{"compound": "pyrrole adsorbed on α-cristobalite SiO2(101) with 2.4 OSiMe3 and 2.4 OH per nm²", "system": "0.61 intact molecules per nm²", "method": "r2SCAN+rVV10", "remark": "one of several forms of this termination", "substrate deformation energy E_def,sub [eV]": 0.04, "adsorbate preparation energy [eV]": 0.01, "interaction energy between the deformed adsorbate and the deformed surface [eV]": -0.68, "nonlocal dispersion component of E_ads [eV]": -0.30}
{"compound": "SiBr4/Si(100)-(2×1)-H (one H bonded to each dimer atom)", "system": "0.85 intact molecules per nm²", "method": "r2SCAN+rVV10", "adsorbate net charge from Bader analysis [e]": 0.00, "adsorption-induced vacuum level shift [eV]": -0.04}
{"compound": "reaction MoCp2* → Mo(cyclo[CCHCHCHCH])(Cp)* + H* on Mo(110)", "method": "harmonic transition-state theory on rev-vdW-DF2", "remark": "this method missed its lab check on barriers", "log10 of the forward rate constant in s⁻¹ at 200 °C": 5.5, "log10 of the forward rate constant in s⁻¹ at 300 °C": 6.8, "log10 of the forward rate constant in s⁻¹ at 400 °C": 7.7, "log₁₀(k_−1/s⁻¹), reverse step, per site with θ = 1 for each reacting adsorbate, T = 300 °C": 0.6}
{"compound": "InGaZnO4 (amorphous)", "system": "O vacancy (charge +1; the missing O was bonded to 2 Ga and 1 Zn; nearest metals Ga at 1.7 Å, Ga at 1.8 Å, Zn at 2.0 Å, In at 3.7 Å and Zn at 3.8 Å)", "method": "HSE06", "remark": "not checked against measurements; a learned potential made the glass", "energy relative to the average of the states with one more and one fewer electron (positive means this form is never stable) [eV]": 1.09}
{"compound": "Ti2AlN", "space_group": "P6_3/mmc, #194", "system": "interstitial H (H_i) diffusion", "method": "PBEsol on rescaled r2SCAN geometries", "remark": "not checked against measurements", "activation energy for migration in the (001) plane neglecting zero-point energy [eV]": 0.39, "diffusion barrier in the (001) plane with r2SCAN zero-point correction [eV]": 0.43}
{"compound": "Pt_3/m-HfO2(-111) (clean surface)", "system": "adsorption only, no surface reaction", "method": "rev-vdW-DF2", "remark": "the same calculation in r2SCAN+rVV10 missed its lab check", "energy of the heaped or upright form less the flat-lying form [eV]": -0.43}
{"compound": "Ru(0001)-p(2×2)-O (θ = 1/4, hcp sites)", "system": "surface O atom (bonded to 3 Ru, and to Mo of the adsorbate; 0.4 Å above the adsorbate-free surface's top heavy atom) beside the adsorbed product of the step MoO2Cl2 → MoO2Cl* + Cl*, θ = 0.99 nm⁻²", "method": "r2SCAN on r2SCAN+rVV10 geometries", "remark": "the product may have lower forms", "ground-state Bader charge of O [e]": -0.99, "q_Bader(O) with the core hole (hole charge included) [e]": -0.71}